Calculated properties

Calculations on thallium indium bromide (TlInBr<sub>3</sub>) [R3] with DFT (r2SCAN) yield a ΔE<sub>f</sub> of -1.0 eV atom⁻¹.
Calculations on intermetallic Rh<sub>3</sub>CuIn<sub>4</sub> [P4/mmm] with BLYP yield an average DOS within approximately ±0.2 eV of the Fermi level of 0.409 states/eV per atom.
With GW (G₀W₀@r²SCAN), we obtain for LiCa<sub>2</sub>PSe [P4/mmm] (under biaxial strain of -4.5% in the (001) plane) a computed smallest valence-to-conduction band gap at the same k-point of 2.623 eV.
Calculations on InAl<sub>2</sub>BN<sub>4</sub> [P-42m] (ε_[001] = +1.2%, uniaxial) with DFT (r2SCAN) yield a strain energy of 0.974 meV per atom and a uniaxial stress σ (positive in tension) of 2.731 GPa.
With DFT (PBEsol), we obtain for intermetallic Lu<sub>2</sub>In [P6<sub>3</sub>/mmc] (remark: without LO-TO splitting) a highest Γ-point phonon frequency of 144 cm^-1.
With DFT (r2SCAN), we obtain for AgAlTe<sub>2</sub>O<sub>8</sub> [C2/m] an electron band mass of 0.40 m_e.
Calculations on ordered Mg<sub>0.5</sub>Zn<sub>0.5</sub>S<sub>0.75</sub>Se<sub>0.25</sub> [Pm] (ε_[010] = +1.6%, uniaxial) with DFT (PBEsol) (remark: without LO-TO splitting) yield a highest Γ-point phonon frequency of 353 cm^-1.
With DFT (PBEsol), we obtain for intermetallic ReRh<sub>2</sub> [Cmcm] a volume of 14 Å^3/atom.
With PBEsol+DMFT, we obtain for Ti<sub>2</sub>Ge<sub>3</sub>C<sub>5</sub> [R3m] a largest persistent d-electron local moment in the paramagnet of 0.018 μ_B and a maximum instantaneous local moment of a d shell of 1.467 μ_B.
Calculations on CdHgZn2S4 [P-42m] (+3.6% shear strain between [110] and [001]) with PET-OMAD-S (machine-learned potential) yield a minimum optical phonon frequency ω<sub>min</sub> at the Γ point (imaginary modes negative) of 41.17 cm^-1.
With r²SCAN+SOC, we obtain for barium tantalum oxide (Ba<sub>5</sub>Ta<sub>4</sub>O<sub>15</sub>) [P-3m1] (under biaxial strain of +1% in the (0001) plane) a computed smallest valence-to-conduction band gap at the same k-point of 3.476 eV.
With DFT (PBEsol), we obtain for RuNi [P-3m1] an average DOS within approximately ±0.2 eV of the Fermi level of 1.459 states/eV per atom, a ⟨v<sub>F</sub>⟩ of 2.737 10⁵ m/s, a free-carrier plasma energy averaged over all directions of 5.965 eV, a Drude plasma frequency for light polarized in the basal plane of 5.900 eV, a c-axis Drude plasma frequency of 6.092 eV and a directionally averaged resistivity–mean free path product of 5.543 10⁻¹⁶ Ω m².
With DFT (PBEsol), we obtain for In<sub>6</sub>P<sub>3</sub>BiSb<sub>2</sub> [P3m1] an elastic modulus C<sub>44</sub> of 18.73 GPa, an isotropic Poisson ratio (VRH) of 0.311, a polycrystalline longitudinal sound velocity of 3.716 km/s, a transverse elastic wave velocity in the polycrystal of 1.946 km/s and an elastic Debye temperature θ<sub>D</sub> of 207.8 K.
With DFT (r2SCAN), we obtain for intermetallic LiNbRhGa [F-43m] a harmonic mean of the directional hole effective masses of 0.270 m_e.
Calculations on intermetallic Sc<sub>2</sub>Sn [P6<sub>3</sub>/mmc] with r²SCAN-L yield a ΔE<sub>f</sub> of -0.5 eV atom⁻¹.
Calculations on Ag4SnIn [P4/mmm] with DFT (PBEsol) yield a minimum optical phonon frequency ω<sub>min</sub> at the Γ point (imaginary modes negative) of 54.83 cm^-1.